Computed values

1. YCu2Ge2 in I4/mmm, r2SCAN structure: DFT (r2SCAN) a-axis ρ₀λ figure of merit in the constant-mean-free-path approximation 18.4 ×10⁻¹⁶ Ω m², ρ₀λ product along c (constant mean free path approximation) 16.8 ×10⁻¹⁶ Ω m², product of bulk resistivity and electron mean free path ρ_0λ (constant λ, conductivity averaged over directions) 17.9 ×10⁻¹⁶ Ω m²